{"formula": "layer of adsorbed Al(CH3) on the Al/Cu-terminated (101) facet of θ-CuAl2", "case": "periodic surface cell of 1.41 square nanometres", "xc": "r2SCAN+rVV10//rev-vdW-DF2", "remark": "not checked against measurements", "E_f per adsorbate at 10.7 nm⁻² (average, referenced to Al(s), CH4(g) and H2(g)) [eV]": 0.43}